[OFR2] CaMgY2 (space group P4mm): DOS within ~0.4 eV of EF = 1.346 states/eV per atom
[r2SCAN] Ag8Si (space group C2/m, No. 12): cell length a = 9.532 Å, b-axis lattice constant = 8.599 Å, length of lattice vector c = 4.132 Å, density = 9.683 g/cm³, average nearest-neighbor distance ⟨dNN⟩ = 2.834 Å, average distance d_avg from Si to the 12 nearest atoms = 2.863 Å
[vdW-DF3-opt1] Ba2AuIn3Al4 (space group P-4m2) (remark: doubtful: it includes the strain energy of another functional's geometry): formation energy = -0.39 eV atom⁻¹
[r2SCAN] Hf2RhAl3 (space group R-3m, No. 166), Fe_Rh center, sublattice concentration 1/4: cell length a = 5.241 Å, length of lattice vector c = 12.57 Å, mean distance between the dopant and its 6 nearest neighbours = 2.587 Å, change in average atomic volume = -0.222 %
[PBEsol] Al (space group I4/mmm), (110) surface, 4.0 Å film (remark: doubtful): DOS within ~0.2 eV of EF = 0.544 states/eV per atom
[MACE-MPA-0 (machine-learned potential)] Na4UO5 (space group I4/m), (001) surface, 4.6 Å film: surface energy per unit area = 0.51 J/m2
[MACE-MPA-0 (machine-learned potential)] Hf6GeAs2 (space group P31m, No. 157), Nb_Hf center (12-fold site), sublattice concentration 1/18: substitution energy E_sub = 0.09 eV
[PBEsol] CaSc2O4 (space group Cmcm): average electron effective mass = 0.85 m0
[BEEF-vdW] IrCu7 (space group Fm-3m, No. 225), Ni_Cu center (next to 10 Cu and 2 Ir), sublattice concentration 1/28: DOS within ~0.4 eV of EF = 0.526 states/eV per atom
[HISS] La2Rh2Zn (space group C2/c), (001) surface, 3.8 Å film: DOS within ~0.2 eV of EF = 0.528 states/eV per atom
[PBEsol] CaZn2GaAl, slab cut parallel to the (100) plane, film thickness ca. 10 Å, Miller indices {100} in the underlying tetragonal lattice, Sn substitution at the outermost Al positions: workfunction = 4.01 eV
[LDA] CaRhSb2 (space group P4/nmm, No. 129) (remark: doubtful): DOS within ~0.2 eV of EF = 0.723 states/eV per atom
[r2SCAN] CsKCd2P2 (space group P-3m1, No. 164), V_P⁰ center, 24-atom simulation cell, with respect to the elemental phases: formation energy = 2.61 eV
[PET-OMat-S (machine-learned potential)] HfRhGe (space group P-62m, No. 189): formation energy = -0.87 eV atom⁻¹
[PET-OMAD-S (machine-learned potential)] Pd2SnTe3Se3 (space group Cm), neutral Te vacancy (5-fold site), 27-atom cell, from the pure elements: formation energy = 0.59 eV
[r2SCAN] Ba2AgZn3 (space group Fmmm, No. 69), Au_Ag center, sublattice concentration 1/4: substitution energy E_sub = -1.02 eV
[HSE06] CaFeO2Cl (space group C2/m): maximum local spin moment = 4.176 μB
[SevenNet-0 (machine-learned potential)] Zr2PdSi2 (space group Immm, No. 71): isotropic shear modulus μ (Hill approximation) = 57.02 GPa, E_Hill = 152.5 GPa, ν_VRH = 0.338, polycrystalline longitudinal sound velocity = 5.903 km/s, polycrystalline transverse sound velocity = 2.923 km/s, elastic Debye temperature θD = 378.6 K
[PBEsol] Ir2CoZn (space group Cm, No. 8), Al_Zn center, sublattice concentration 1/9: DOS within ~0.4 eV of EF = 0.936 states/eV per atom, spin polarization near the Fermi level = -21.48 %, net spin magnetization integrated over the cell = 19.32 μB, maximum local spin moment = 1.742 μB
[sX-LDA] K2YSbTe4 (space group P2/m, No. 10), Sb_Y⁰ center, 32-atom supercell: calculated largest energy gap near the Fermi level = 1.414 eV, calculated HOMO-LUMO energy gap ΔEHL = 1.414 eV
[PBEsol] YAgSe2 (space group P2/m, No. 10): static dielectric constant = 16.3
[TM] MgTi2C (space group P63/mmc, No. 194), V_Mg⁰ center, 32-atom simulation cell, with respect to the elemental phases (remark: doubtful: it includes the strain energy of another functional's geometry): formation energy = 2.03 eV
[BEEF-vdW] LaYBi (space group P4/nmm, No. 129): calculated bandgap = 0.00 eV
[r2SCAN] Li2BaMnV2O8 (space group P-3, No. 147), Vac_Li⁰ center, 42-atom supercell: net spin magnetization integrated over the cell = 14 μB, maximum local spin moment = 3.956 μB
[r2SCAN] KLi2Au3P2 (space group R-3m, No. 166): formation energy = -0.46 eV atom⁻¹
[LDA] rock-salt SnTe, S_Te center, doped with 12.5% sulfur (remark: doubtful: the cells may differ in a second way, such as a distortion that only some of them made, so their differences needn't come from the stated change): calculated HOMO-LUMO energy gap ΔEHL = 0.052 eV
[LDA] Sc3RhGaAl2Sn2, slab cut parallel to the (010) plane, thickness ≈ 12 Å, indexed as {10-10} in the underlying hexagonal cell, Hf substituted for the outermost Sc: workfunction = 3.79 eV
[r2SCAN] CaBiSbO4 (space group C2/m, No. 12): average distance d_avg from Sb to the 3 nearest atoms = 2.063 Å
[r2SCAN] NaCl-type GaTe, Al_Ga center, sublattice concentration 1/27: cell length a = 5.871 Å, mean distance between the dopant and its 6 nearest neighbours = 2.835 Å, change in average atomic volume = 0.173 %
[r2SCAN] MgScAu2 (space group Fm-3m), (110) surface, 9.3 Å film: DOS within ~0.2 eV of EF = 0.547 states/eV per atom
[r²SCAN+SOC] Zr2BTe (space group P63/mmc), Br substituting for Te, 25% Br: DOS within ~0.4 eV of EF = 0.392 states/eV per atom
[rigid-ion Morse (force field)] ZrTiO4 (space group Cm, No. 8): mean atomic volume = 13.7 A^3/atom